Q: What does r2SCAN+rVV10 give for the reaction [C6H8]H* + RuO4 → [C6H8]ORuO2(OH)* at a full inhibitor layer of 1-hexyne (bound by BuCCH → C6H9* + ½ H2; 6.3 per nm²) on bare Ru(0001) slab (1.57 nm² supercell) (remark: not checked against measurements; an unconfirmed saddle)?
A: The transition-state energy relative to the separated reactants is 0.47 eV.